Computed values

[r2SCAN+U] double perovskite NiMnIn₂O₆, (010)-oriented surface: surface formation energy = 1.55 J/m2
[r2SCAN] V₃Ga₂C in P4₁32: bulk modulus B = 206 GPa
[r2SCAN+U+V] Li₂CrF₆ in P2₁/c, element: Cr: mean Hubbard parameter U from r2SCAN linear-response calculations = 4.84 eV, average intersite interaction V with the ligands from r2SCAN linear-response theory = 1.68 eV
[G0W0@HSE06] GaAlSb₂ in P4̄m2: minimum direct G0W0 band gap (HSE06 starting point) = 1.48 eV, minimum direct gap minus fundamental gap (G0W0 on HSE06) = 0.15 eV
[PBEsol] La₃RuIn in P6₃/mmc: modulus of elasticity in shear = 26 GPa, Young modulus = 66 GPa
[r2SCAN] Sc3Ni3Ga in Cmcm: net magnetic moment μ = 0.00 μB/atom
[AFQMC on cohesion (with the RPA's size correction)] Na₃AsS₄ (sodium tetrathioarsenate) in I4̄3m: AFQMC atomization energy per atom = 3.26 eV atom⁻¹, relative correlation contribution to the cohesive energy = 43 %
[mBJ] Ba₂PdO₃ in Immm: computed minimum direct gap minus fundamental gap with the modified Becke–Johnson potential = 0.35 eV
[r2SCAN] LaCo₂H₆ in Cmmm, (001)-oriented surface: surface formation energy = 1.41 J/m2
[the RPA on formation and cohesion (on r2SCAN's orbitals)] CaNi₂As₂ in I4/mmm: RPA atomization energy per atom = 3.79 eV atom⁻¹
[HSE06] Ba2BN2Br in R-3m: computed E_g (direct) = 3.99 eV
[r2SCAN] Mn₃N in P6₃22, (112̄2)-oriented surface: surface formation energy = 1.59 J/m2
[HSE06] K3Cu3P2 in R-3m: computed bandgap = 2.08 eV
[r2SCAN+U] double perovskite Sr₂CoTeO₆: modulus of elasticity in shear = 57 GPa, Young modulus = 151 GPa
[r2SCAN] Zr₆CoBi₂ in P6̄2m: formation energy from the elements = -0.40 eV atom⁻¹
[HSE06] Rb₅Au₂Bi in I4/mcm: computed E_g (direct) = 0.25 eV, computed E_g (with SOC) = 0.00 eV
[r2SCAN] Ag₅Se₃ in P1̄: formation energy from the elements = -0.08 eV atom⁻¹
[r2SCAN+U] Cu₃SiO₄ in P4/n: formation energy from the elements = -1.46 eV atom⁻¹
[r2SCAN+rVV10] InPO4·H2O in P-1: bulk modulus B = 63 GPa
[PET-MAD, by classical dynamics] ZnWO₄ (zinc tungsten oxide) in P2/c, temperature: 1600: mean CLTE, 300 K to 1600 K (MD, universal potential) = 13.1 ppm/°C
[r2SCAN] AlVO4-type aluminum orthophosphate: formation energy from the elements = -2.82 eV atom⁻¹; vs experiment: AlPO4 (berlinite, P3121): formation enthalpy = -1733.4 kJ/mol, or -2.9942 eV/atom (298.15 K)
[r2SCAN] BaAl₂O(BO₃)₂ in R32, (0001)-oriented surface (remark: may be polar): surface formation energy = 2.22 J/m2
[r2SCAN+U] Cu₂FeO₂(BO₃) ludwigite: energy lowering from the trial's own spin structure to the most stable one found, whether collinear or non-collinear = 0.0 meV per magnetic atom, energy gain of noncollinear order at fixed geometry = 0.0 meV per magnetic atom, E(lowest collinear) − E(noncollinear) = 0.0 meV per magnetic atom, noncoplanar energy gain ΔE vs. the lowest collinear or coplanar spin arrangement = 0.0 meV per magnetic atom, ΔE = E(FM) − E(lowest order, noncollinear included) = 51 meV per magnetic atom, magnetization allowing for noncollinear spins = 0.00 T
[r2SCAN] Sc₂Pt in Pnma: net magnetic moment μ = 0.00 μB/atom